Task: estimate the r²SCAN+rVV10//rev-vdW-DF2 result for SiH₃Cl on Co/Si-terminated CoSi(100) with preadsorbed Cp (1.9 nm⁻²) (A = 1.56 nm²) (remark: the same calculation in rev-vdW-DF2 missed its lab check on clean surfaces; it may split as it lands; the slab's lower magnetic state isn't used).
Answer: adsorption energy, with more negative values meaning stronger binding -1.90 eV

Task: estimate the RPBE-D3//r²SCAN+rVV10 result for SiH2(NHtBu)2 adsorbed on fluorinated bixbyite In2O3(111), with 3.4 bridging F per nm² (adsorbed without dissociation, 0.56/nm²) (remark: not checked against measurements; at best metastable, as a reacted form is lower in r2SCAN+rVV10).
Answer: E_ad (negative values indicate attraction to the surface) -1.41 eV

Q: What does optB88-vdW//rev-vdW-DF2 give for CH₃CH(CH₃)NCHCH₃ on Al/Cu-terminated η2-CuAl(001) (axis setting b < c < a) (remark: the same calculation in rev-vdW-DF2 missed its lab check)?
A: The adsorption energy, with more negative values meaning stronger binding is -1.93 eV and the E_form (ref. CH₄(g), NH₃(g), H₂(g)) is 2.55 eV.

Q: What does rev-vdW-DF2//r²SCAN+rVV10 give for SiMe3Cl adsorbed on hydroxylated monoclinic ZrO2(001), with 7.5 bridging OH per nm² (adsorbed without dissociation, 0.93/nm²) (remark: not checked against measurements; at best metastable, as a reacted form is lower in r2SCAN+rVV10)?
A: The E_ad (negative values indicate attraction to the surface) is -0.54 eV.

Task: estimate the r²SCAN+rVV10 result for CoCp2 adsorbed on fluorinated anatase TiO2(101), with 5.2 terminal F and 5.2 bridging F per nm² (coverage 0.86 per nm², intact) (remark: not checked against measurements; a self-trapped state could be lower; the gap nearly closes, so it's sensitive to the cell and method).
Answer: E_ad (negative values indicate attraction to the surface) -2.56 eV

Task: estimate the optB88-vdW//rev-vdW-DF2 result for CH₄ on Si-precovered (15.6 nm⁻²), Si-terminated NbSi₂(101̄2) (A = 1.53 nm²) (remark: the same calculation in rev-vdW-DF2 missed its lab check on clean surfaces; an adsorbed state may be short-lived; the layer has a lower arrangement that the search missed; the layer is metastable).
Answer: adsorption energy, with more negative values meaning stronger binding -0.28 eV and change in adsorption energy relative to the clean surface (positive = weaker binding) -0.10 eV

Task: estimate the r²SCAN+rVV10 result for SiH3(NMe2) adsorbed on fluorinated rutile SnO2(110), with 4.7 terminal F and 4.7 bridging F per nm² (adsorbed without dissociation, 0.78/nm²) (remark: not checked against measurements; the gap nearly closes, so it's sensitive to the cell and method; depends on the slab's thickness; at best metastable, as a reacted form is lower in r2SCAN+rVV10).
Answer: E_ad (negative values indicate attraction to the surface) -0.97 eV

Task: estimate the HSE06-D3//r²SCAN+rVV10 result for RuO₄ adsorbed on GaN(0001) with NH₂ on 3/4 of the top Ga atoms and NH₃ on the remaining 1/4 (adsorbed without dissociation, 0.95/nm²) (remark: not checked against measurements; the gap nearly closes, so it's sensitive to the cell and method; the slab has an unscreened polarization field).
Answer: E_ad (negative values indicate attraction to the surface) -0.43 eV

Q: What does RPBE//rev-vdW-DF2 give for SiH3Br adsorbed on Si/Ti-terminated C54-TiSi2(131) (axes a < b < c) (remark: the same calculation in rev-vdW-DF2 missed its lab check; some starts fell apart, so it may be short-lived)?
A: The adsorption energy, with more negative values meaning stronger binding is -0.77 eV and the E_form (ref. SiH₄(g), HBr(g), H₂(g)) is -1.45 eV.

Task: estimate the r²SCAN+rVV10 result for CHF₃ adsorbed on hydroxylated m-HfO₂(001), 7.6 bridging OH nm⁻² (adsorbed without dissociation, 0.95/nm²) (remark: not checked against measurements).
Answer: E_ad (negative values indicate attraction to the surface) -0.50 eV

Task: estimate the RPBE-D3//r²SCAN+rVV10 result for RuCp2 adsorbed on Si(111), with one F on each top Si atom (adsorbed without dissociation, 0.87/nm²) (remark: not checked against measurements; the gap nearly closes, so it's sensitive to the cell and method; an idealized termination).
Answer: E_ad (negative values indicate attraction to the surface) -0.40 eV

Q: What does HSE06-D3//r²SCAN+rVV10 give for pyridine adsorbed on α-cristobalite SiO2(101) with 4.9 Cl per nm² (adsorbed without dissociation, 0.61/nm²) (remark: not checked against measurements)?
A: The E_ad (negative values indicate attraction to the surface) is -0.42 eV.

Q: What does rev-vdW-DF2//r²SCAN+rVV10 give for OH adsorbed on the clean GaSb(110) surface (adsorbed without dissociation, 0.63/nm²) (remark: the same calculation in r2SCAN+rVV10 missed its lab check)?
A: The E_ad (negative values indicate attraction to the surface) is -2.88 eV.

Task: estimate the RPBE//rev-vdW-DF2 result for adsorbed HI on the ruthenium (0001) surface already bearing 1.9 methylcyclopentadienyl groups per square nanometer (A = 1.59 nm²) (remark: the same calculation in rev-vdW-DF2 missed its lab check on clean surfaces).
Answer: adsorption energy, with more negative values meaning stronger binding -0.05 eV

Task: estimate the rev-vdW-DF2 result for Ti(CH3)Cl3 adsorbed on Al-terminated γ-TiAl(110) precovered with 3.7 CH3CH(CH2)CH3 per nm² (A = 1.37 nm²) (remark: this method missed its lab check on clean surfaces; the layer rearranges into a higher form than its reference, and a lower one may exist; may include a further rebuilding of the surface).
Answer: adsorption energy, with more negative values meaning stronger binding -0.42 eV and change in adsorption energy relative to the clean surface (positive = weaker binding) 1.94 eV

Q: What does rev-vdW-DF2//r²SCAN+rVV10 give for GaMe3 adsorbed on GaAs(110), with one OH on each top Ga and one H on each top As (coverage 0.74 per nm², intact) (remark: not checked against measurements; the surface is metastable, as it has a lower form; at best metastable, as a reacted form is lower in r2SCAN+rVV10)?
A: The E_ad (negative values indicate attraction to the surface) is -0.92 eV.

Q: What does RPBE-D3//r²SCAN+rVV10 give for CoCp2 adsorbed on bare hexagonal La2O3(0001) (adsorbed without dissociation, 0.83/nm²) (remark: not checked against measurements)?
A: The E_ad (negative values indicate attraction to the surface) is -0.60 eV.

Task: estimate the r²SCAN+rVV10 result for NH₂ on the clean zb-ZnS(110) surface (adsorbed without dissociation, 0.82/nm²) (remark: this method missed its lab check).
Answer: E_ad (negative values indicate attraction to the surface) -1.20 eV

Task: estimate the rev-vdW-DF2 result for CH₃ adsorbed on (110)-oriented NiAl with Al/Ni termination after predeposition of 22.4 Ni atoms/nm² (A = 0.94 nm²) (remark: this method missed its lab check on clean surfaces; the surface itself rearranges; the program warned about an electronic state; the layer rearranges into a lower form than its reference).
Answer: adsorption energy, with more negative values meaning stronger binding -2.30 eV and change in adsorption energy relative to the clean surface (positive = weaker binding) -0.62 eV

Task: estimate the HSE06-D3//r²SCAN+rVV10 result for aniline adsorbed on amorphous Ta2O5 with 4.7 OH per nm² (adsorbed without dissociation, 0.79/nm²) (remark: not checked against measurements; one small patch, and a learned potential made the glass; the surface is metastable, as it has a lower form).
Answer: E_ad (negative values indicate attraction to the surface) -1.50 eV

Task: estimate the optB88-vdW//rev-vdW-DF2 result for NO adsorbed on the (111) surface of Rh precovered with 2.5 Me-amd per nm² (1.57 nm² cell, Me-amd: N,N'-dimethylacetamidinate) (remark: the same calculation in rev-vdW-DF2 missed its lab check on clean surfaces).
Answer: adsorption energy, with more negative values meaning stronger binding -2.85 eV

Q: What does r²SCAN+rVV10//rev-vdW-DF2 give for SiF2I2 adsorbed on Si/Ti-terminated Ti5Si3(0001) (remark: the same calculation in rev-vdW-DF2 missed its lab check; run without spin, with rev-vdW-DF2's change with spin added; the program warned about an electronic state; an adsorbate has partly split)?
A: The adsorption energy, with more negative values meaning stronger binding is -2.72 eV and the reaction energy of formation from gaseous HF, SiH₄, HI and H₂ is -6.71 eV.

Q: What does RPBE//rev-vdW-DF2 give for PH₃ surface species on a Ni₂Al₃(101̄1) slab with aluminum termination (remark: the same calculation in rev-vdW-DF2 missed its lab check)?
A: The adsorption energy, with more negative values meaning stronger binding is -0.36 eV.

Task: estimate the rev-vdW-DF2//r²SCAN+rVV10 result for SF6 adsorbed on fluorinated bixbyite Y2O3(111), with 3.1 bridging F per nm² (coverage 0.52 per nm², intact) (remark: not checked against measurements).
Answer: E_ad (negative values indicate attraction to the surface) -0.37 eV